DFT results

- ZrSr2Cl8 (P-1, #2): r2SCAN+rVV10 ρ_calc 2.95 g/cm³, atomization energy per atom 4.40 eV/atom
- CoCd2O4 (Imma, #74): r2SCAN+U calculated smallest direct band-gap energy Eg,dir 0.57 eV
- YHBr2 (P63/mmc): G0W0 with the Bethe-Salpeter equation (from r2SCAN) calculated optical band gap (G0W0-BSE) 5.03 eV, G0W0-BSE energy of the first direct exciton 5.10 eV, calculated exciton binding energy included in the optical gap 0.55 eV
- Mn3NiN (I4/mcm): r2SCAN net spin moment 0.00 μ_B/atom
- Pt2Ir3Ni4Ta3 (P-1, #2): r2SCAN net spin moment 0.00 μ_B/atom
- MgVS2 (R-3m): HSE06 calculated smallest direct band-gap energy Eg,dir 3.15 eV, ρ_calc 3.42 g/cm³
- lithium beryllium phosphate (I-4, #82): a fit to the RPA's screening (on r2SCAN's bands) screening wave vector 1.45 Å⁻¹
- Na2LiNbO4 (P21): r2SCAN volume per atom 14.2 Å^3/atom
- TiMn3Te4 (P-3m1, #164): r2SCAN volume per atom 24.4 Å^3/atom
- SnTi5S4 (R-3m, #166): PBE net spin moment 0.00 μ_B/atom
- VAgCs2Cl6 (P-3m1, #164): HSE06 calculated energy gap 2.50 eV
- Co2OCl2 (I-4m2, #119): r2SCAN+rVV10 max. atomic moment 2.29 Bohr magnetons, μ0M 0.00 T, E(lowest non-FM order) − E(FM) -109 meV per magnetic atom
- hexagonal barium titanium selenide: PBE volume per atom 26.3 Å^3/atom
- WTa3O6 (P-1, #2): r2SCAN net spin moment 0.00 μ_B/atom
- Cs4PtTl4 (P-43m): PBE net spin moment 0.00 μ_B/atom
- SnFeAg2S4 (I-42m, #121): PBE max. atomic moment 3.05 Bohr magnetons, μ0M 0.00 T, E(lowest non-FM order) − E(FM) -29 meV per magnetic atom
- BiNaO2 (C2/c, #15): r2SCAN+rVV10 G 26 GPa, Young's modulus 67 GPa
- Mg2Ni3O8 (P2/m): r2SCAN+U net spin moment 0.00 μ_B/atom
- BiI3-type samarium triiodide: r2SCAN+rVV10 ρ_calc 4.99 g/cm³; vs lab value: density 5.1 g/cm³
- CrNa2Se2 (Cmcm, #63): PBE ρ_calc 3.50 g/cm³, E_hull (compound itself excluded from the hull) 121 meV per atom, atomization energy per atom 3.04 eV/atom
- MgCr2O4 (Fd-3m): r2SCAN+U, quasi-harmonic to first order αV/3 (300 K, r2SCAN+U) 4.8 10⁻⁶/K, r2SCAN+U mean CLTE, 300 K to 1000 K 6.5 10⁻⁶/K, average Grüneisen parameter at 300 K (r2SCAN+U) 0.92, thermal pressure coefficient (∂P/∂T)_V at 300 K (r2SCAN+U) 2.60 MPa/K; vs lab value: linear thermal expansion coefficient 7.9 10⁻⁶/K (spinel)
- hafnium molybdate (P-3m1, #164): HSE06 calculated energy gap 4.80 eV
- GaNaSe2S2 (P1, #1): DD-r2SCANH with spin-orbit coupling bandgap difference (lowest direct − fundamental, DD-r2SCANH) 0.21 eV
- CuSrSb (P63/mmc, #194): r2SCAN ρ_calc 5.79 g/cm³, E_hull (compound itself excluded from the hull) -55 meV per atom, atomization energy per atom 3.58 eV/atom